First-principles data

[PBEsol, with the gap widened to HSE06's] ZnAl2GeSb4 [I-42m], carriers: both: electronic permittivity with the gap widened to HSE06's = 13.0, static permittivity with the gap widened to HSE06's = 13.9
[r2SCAN+rVV10] tetragonal Bi4SnIn4 [I4/m]: formation energy = 0.10 eV per atom
[r2SCAN+rVV10 with the gap of G0W0 from r2SCAN, with independent particles] 2H-MoS2 [P63/mmc], gap: G0W0, wavelength: 365, period: 100, width: 30, height: 150: film's refractive index n at 365 nm = 3.68, film's extinction coefficient k at 365 nm = 2.40
[optB86b-vdW] rhombohedral Bi2LaTe4I [R3m]: volume = 37.4 Å³ per atom
[DFT-r2SCAN] cubic AlBe4Co [F-43m]: theoretical least direct gap = 0.76 eV
[DFT-HSE06] monoclinic AlBO3 [C2/c]: theoretical band gap = 8.58 eV
[r2SCAN+U] infinite-layer CuSrO2 [P4/mmm]: density = 5.76 g/cm³, energy above competing phases = 11 meV/atom; vs measured: CuSrO2 (Cmcm): density 5.32 g/cm³ (single crystal, X-ray density)
[DFT-r2SCAN] orthorhombic CuLaBaTe3 [Pnma], temperature: 300: lattice thermal conductivity in its best direction at 300 K by the Boltzmann equation in r2SCAN = 1.31 W/(m K), mean lattice thermal conductivity with one isotope of each element at 300 K by the Boltzmann equation in r2SCAN = 1.04 W/(m K), share of the heat-carrying phonons' scattering that is by four-phonon collisions at 300 K by the Boltzmann equation in r2SCAN = 7.4 %, free path beyond which half of the heat is carried at 300 K by the Boltzmann equation in r2SCAN = 16.1 nm, lattice thermal conductivity along a at 300 K by the Boltzmann equation in r2SCAN = 0.94 W/(m K), lattice thermal conductivity along b at 300 K by the Boltzmann equation in r2SCAN = 1.31 W/(m K)
[DFT-r2SCAN] triclinic GaCsSi7Te12 [P1], temperature: 300: lattice thermal conductivity along c at 300 K by the Boltzmann equation in r2SCAN = 0.13 W/(m K)
[the bands' velocities (r2SCAN, with PBEsol's spin-orbit correction)] Mg2HfB6 [P6/mmm], spin-orbit: if heavy: plasma energy in r2SCAN, with any correction for spin-orbit coupling = 5.14 eV
[DFT-r2SCAN] NaSc2Te4 [P2/m], (001) surface: surface energy = 0.20 J/m²
[r2SCAN+rVV10] tetragonal Ag6GeO8Se [I41/amd]: theoretical band gap = 0.00 eV